First-principles data

Compound	Space group	Theory	Remark	Heat of formation [eV per atom]	experimental value
LiNiAl₂	Fm-3m	PET-OMat-S (machine-learned potential)	-	-0.48	-
B2Al2AsPSb2	R3m	PW91	doubtful: it includes the strain energy of another functional's geometry	-0.04	-
In₂O₃	C2/m	SevenNet-0 (machine-learned potential)	-	-1.55	In2O3 (cubic, Ia-3): formation enthalpy -925.79 kJ/mol, or -1.919 eV/atom (298.15 K)
CsTlPb₂Br₆	Pmn2₁	DFT (PBE)	-	-1.21	-
SrEuSi₃Ge	Imm2	DFT (PBEsol)	-	-0.52	-
TiGeSi₂N₄O₂	P1	r2SCAN+D3(BJ)-ATM	-	-1.57	-
Cu3Au-type PtNi₃	-	DFT (PBE)	-	-0.07	-
ordered Cd₀.₇₅Zn₀.₂₅Se	Amm2	DFT (r2SCAN)	-	-0.76	-
Si₂CGe	P3m1	DFT (PBEsol)	-	0.36	-
YAgW2O8	C2/m	DFT (PBE)	doubtful: it includes the strain energy of another functional's geometry	-2.23	-
B1 BaSe	-	PBE+rVV10L	doubtful: it includes the strain energy of another functional's geometry	-2.04	formation enthalpy -364 kJ/mol, or -1.89 eV/atom (cubic)
SnGe₂SeTe₂	P3m1	DFT (PBE)	doubtful: it includes the strain energy of another functional's geometry	-0.17	-